Computed values

We ran r2SCAN+rVV10 on BiS6Y3 (R-3) and found that its density of states effective mass for electrons is 0.98 mₑ, its effective density of states at the conduction band edge at 300 K is 2.4e+19 per cm³, its energy separation between the two lowest conduction bands is 0.02 eV, its m_h* is 1.0 mₑ, its hole density-of-states effective mass is 2.0 mₑ and its N_V (300 K) is 7e+19 per cm³.
When CsH8Rb3Zn2 (P-3m1) is calculated with r2SCAN, the density of states effective mass for electrons is 0.74 mₑ, the effective density of states at the conduction band edge at 300 K is 1.6e+19 per cm³, the energy separation between the two lowest conduction bands is 1.31 eV, the m_h* is 3.6 mₑ, the hole density-of-states effective mass is 3.6 mₑ and the N_V (300 K) is 1.7e+20 per cm³.
We ran r2SCAN on calcium pyrotantalate (Cmcm) and found that its density of states effective mass for electrons is 0.85 mₑ, its effective density of states at the conduction band edge at 300 K is 2e+19 per cm³, its energy separation between the two lowest conduction bands is 0.36 eV, its m_h* is 3.2 mₑ, its hole density-of-states effective mass is 7.6 mₑ and its N_V (300 K) is 5.2e+20 per cm³.
When BaCd2O8P2 (R-3) is calculated with r2SCAN, the density of states effective mass for electrons is 0.50 mₑ, the effective density of states at the conduction band edge at 300 K is 8.9e+18 per cm³, the energy separation between the two lowest conduction bands is 3.09 eV, the m_h* is 3.0 mₑ, the hole density-of-states effective mass is 6.1 mₑ and the N_V (300 K) is 3.7e+20 per cm³.
When Ba2CoF6 (Cmce) is calculated with r2SCAN+U, the density of states effective mass for electrons is 25 mₑ, the effective density of states at the conduction band edge at 300 K is 3.1e+21 per cm³, the gap to the next-higher conduction band in the same spin channel is 0.00 eV, the energy separation to the opposite-spin conduction band minimum is 1.05 eV, the hole density-of-states effective mass is 22 mₑ and the N_V (300 K) is 2.7e+21 per cm³.
We ran r2SCAN+U on CrF6FeTl2 (I4/mmm) and found that its density of states effective mass for electrons is 0.49 mₑ, its effective density of states at the conduction band edge at 300 K is 8.5e+18 per cm³, its gap to the next-higher conduction band in the same spin channel is 0.49 eV, its m_h* is 6.7 mₑ, its hole density-of-states effective mass is 14 mₑ and its N_V (300 K) is 1.3e+21 per cm³.
We ran r2SCAN+rVV10 on C12H8CdN4O2 (P21/c) and found that its density of states effective mass for electrons is 7.5 mₑ, its effective density of states at the conduction band edge at 300 K is 5.2e+20 per cm³, its energy separation between the two lowest conduction bands is 0.00 eV, its m_h* is 4.4 mₑ, its hole density-of-states effective mass is 4.9 mₑ and its N_V (300 K) is 2.7e+20 per cm³.
We ran r2SCAN+rVV10 on Sn4SrTe5 (Immm) and found that its density of states effective mass for electrons is 0.62 mₑ, its effective density of states at the conduction band edge at 300 K is 1.2e+19 per cm³, its energy separation between the two lowest conduction bands is 0.01 eV, its m_h* is 0.10 mₑ, its hole density-of-states effective mass is 0.16 mₑ and its N_V (300 K) is 1.6e+18 per cm³.
We ran r2SCAN+rVV10 on Cl2IPu (Cmcm) and found that its density of states effective mass for electrons is 5.4 mₑ, its effective density of states at the conduction band edge at 300 K is 3.1e+20 per cm³, its gap to the next-higher conduction band in the same spin channel is 0.00 eV, its energy separation to the opposite-spin conduction band minimum is 1.72 eV, its m_h* is 5.4 mₑ and its hole density-of-states effective mass is 3.8 mₑ.
We ran r2SCAN on CN2O2Yb2 (P-3m1) and found that its density of states effective mass for electrons is 15 mₑ, its effective density of states at the conduction band edge at 300 K is 1.5e+21 per cm³, its gap to the next-higher conduction band in the same spin channel is 0.00 eV, its energy separation to the opposite-spin conduction band minimum is 3.56 eV, its m_h* is 2.7 mₑ and its hole density-of-states effective mass is 3.8 mₑ.
We ran r2SCAN on F7HfPu (P21) and found that its density of states effective mass for electrons is 18 mₑ, its effective density of states at the conduction band edge at 300 K is 2e+21 per cm³, its gap to the next-higher conduction band in the same spin channel is 0.00 eV, its energy separation to the opposite-spin conduction band minimum is 1.60 eV, its hole density-of-states effective mass is 30 mₑ and its N_V (300 K) is 4.1e+21 per cm³.
We ran r2SCAN on Ba2LaO11V3 (P21/c) and found that its density of states effective mass for electrons is 8.5 mₑ, its effective density of states at the conduction band edge at 300 K is 6.2e+20 per cm³, its energy separation between the two lowest conduction bands is 0.00 eV, its m_h* is 10 mₑ, its hole density-of-states effective mass is 14 mₑ and its N_V (300 K) is 1.3e+21 per cm³.
We ran r2SCAN on GdO12Ta4 (Pm) and found that its density of states effective mass for electrons is 2.9 mₑ, its effective density of states at the conduction band edge at 300 K is 1.2e+20 per cm³, its gap to the next-higher conduction band in the same spin channel is 2.97 eV, its energy separation to the opposite-spin conduction band minimum is 3.04 eV, its m_h* is 4.7 mₑ and its hole density-of-states effective mass is 3.9 mₑ.
We ran r2SCAN on AsP3Si2Zn2 (C2) and found that its density of states effective mass for electrons is 0.75 mₑ, its effective density of states at the conduction band edge at 300 K is 1.6e+19 per cm³, its energy separation between the two lowest conduction bands is 0.18 eV, its m_h* is 0.40 mₑ, its hole density-of-states effective mass is 0.49 mₑ and its N_V (300 K) is 8.5e+18 per cm³.
When K2O2SeTi (C2/c) is calculated with r2SCAN, the density of states effective mass for electrons is 4.0 mₑ, the effective density of states at the conduction band edge at 300 K is 2e+20 per cm³, the energy separation between the two lowest conduction bands is 0.33 eV, the m_h* is 1.9 mₑ, the hole density-of-states effective mass is 3.8 mₑ and the N_V (300 K) is 1.9e+20 per cm³.
We ran r2SCAN+rVV10 on Ra3PoSe2 (P-3m1) and found that its density of states effective mass for electrons is 1.0 mₑ, its effective density of states at the conduction band edge at 300 K is 2.6e+19 per cm³, its energy separation between the two lowest conduction bands is 1.22 eV, its m_h* is 1.4 mₑ, its hole density-of-states effective mass is 2.3 mₑ and its N_V (300 K) is 8.9e+19 per cm³.